{"compound": "an N dangling bond (backed by three Ga) with added H near the interface of SiO2 on GaN(1-100)", "system": "1.0 Å into the GaN from interface 1", "method": "HISS", "remark": "one site in one model; a lower structure may be missing; not checked against measurements", "Eb(H) at constant q = 0 (vs. free H atom, Eb > 0 means bound) [eV]": 4.98, "energy gain upon attaching an isolated hydrogen atom with the electron chemical potential at the VBM of GaN [eV]": 4.98, "binding energy relative to an isolated H atom with the Fermi level at midgap of GaN (positive = bound) [eV]": 4.85, "energy gain on capture of a neutral H atom from vacuum (Fermi level at the GaN conduction-band minimum, positive if exothermic) [eV]": 2.83}
{"compound": "gas-phase reaction Bi(NEtMe)3 → Bi(NHMe)(NEtMe)2 + C2H4", "method": "PBE0-D3(BJ)", "remark": "not checked against measurements", "reaction enthalpy at 298 K [kJ mol⁻¹]": 95.8, "entropy of reaction at 298 K and 1 bar [J/(mol K)]": 175}
{"compound": "gaseous Os(OH)2", "system": "name: dihydroxoosmium", "method": "ωB97M-V//ωB97X-D3(BJ)", "Os 6s character of the added electron's orbital in the geometry-optimised anion [%]": 62, "Os 5d character of the added electron's orbital in the geometry-optimised anion [%]": 34, "√⟨r²⟩ of the excess-electron orbital at the anion's equilibrium structure [angstrom]": 1.8}
{"compound": "Nb2N", "space_group": "P-31m", "system": "ruthenium diffusion via vacancies, on Nb's site, paired with a vacancy of Nb, rich limits set by the pure elements or spontaneous vacancies, ignoring other compounds", "method": "RPBE on r²SCAN geometries", "remark": "the same calculation in r2SCAN missed its lab check; a structure wasn't relaxed in its final electronic state; diffusion in real samples may be far faster", "activation energy of diffusion with equilibrium vacancies, Nb-rich [eV]": 4.97, "activation energy of diffusion with equilibrium vacancies, N-rich [eV]": 3.75}